Calculated properties

| Crystal | Space group | Case | Theory | Result |
|---|---|---|---|---|
| triclinic Ba<sub>2</sub>NiAlN<sub>3</sub> | P-1, triclinic | - | DFT-r2SCAN | ρ 5.01 g/cm³; signed distance to the hull of all other phases (positive above) 69 meV/atom; cohesive energy of the solid 4.66 eV/atom |
| monoclinic BiSnGeO<sub>5</sub> | P2<sub>1</sub>, monoclinic | - | r2SCAN+rVV10 | heat of formation -1.64 eV/atom |
| rhombohedral Cu<sub>2</sub>RuO<sub>3</sub> | R-3m, rhombohedral | - | DFT-r2SCAN | max. atomic moment 0.84 μB; saturation magnetization 0.36 T; absolute DOS spin polarization at E<sub>F</sub> 100 %; E(lowest non-FM order) − E(FM) 45 meV per magnetic atom |
| Sr4MnO6 | R-3c | - | r2SCAN+U | ρ 5.24 g/cm³ |
| hexagonal MnGeTeO<sub>6</sub> | P6<sub>3</sub>22, hexagonal | - | r2SCAN+U+rVV10 | net magnetization 0.00 μB per atom |
| tetragonal NiPd<sub>11</sub>Tl<sub>4</sub>H<sub>3</sub> | P4mm, tetragonal | - | DFT-r2SCAN | net magnetization 0.00 μB per atom |
| triclinic Ga<sub>2</sub>MoO<sub>5</sub> | P-1, triclinic | - | DFT-r2SCAN | cell volume per atom 10.9 Å³/atom |
| double perovskite Ba<sub>2</sub>ZnUO<sub>6</sub> | - | (110) facet | DFT-r2SCAN | γ<sub>surf</sub> 0.83 J/m^2 |
| NbSiO4 | P1 | - | r2SCAN+rVV10 | cell volume per atom 13.5 Å³/atom |
| hexagonal K<sub>3</sub>TlAt<sub>4</sub> | P6<sub>3</sub>/mmc, hexagonal | - | r2SCAN+rVV10 | net magnetization 0.00 μB per atom |
| Co2Al | Pnma | no spin | DFT-r2SCAN | ρ 7.31 g/cm³; cohesive energy of the solid 4.42 eV/atom; DOS at the Fermi level 1.136 per eV per atom |
| tetragonal ReCo<sub>2</sub>Pt | I-4m2, tetragonal | - | DFT-r2SCAN | max. atomic moment 1.66 μB; saturation magnetization 0.00 T; absolute DOS spin polarization at E<sub>F</sub> 0.00 %; E(lowest non-FM order) − E(FM) -6.7 meV per magnetic atom |